Computed values

Al<sub>2</sub>N [P3, #143] by DFT (r2SCAN) → V/N 13 Å³/atom
ZrMo2O7 [P21/c] by r2SCAN+rVV10 → V/N 12 Å³/atom
CsScO<sub>2</sub> [Cmce, #64] by hybrid DFT (HSE06) → V/N 23 Å³/atom
Lu<sub>2</sub>MoFe<sub>3</sub> [P6<sub>3</sub>/mmc, #194] by DFT (r2SCAN) → V/N 17 Å³/atom
In2GeSe2 [P21/m] by r2SCAN+rVV10 → V/N 29 Å³/atom
AlNbIrTe<sub>5</sub> [P2<sub>1</sub>/m, #11] by r2SCAN+rVV10 → V/N 28 Å³/atom
LiMnOs₃ [C2/m, #12] by DFT (r2SCAN) → V/N 15 Å³/atom
BiRuO5 [C2/c] by r2SCAN+rVV10 → V/N 13 Å³/atom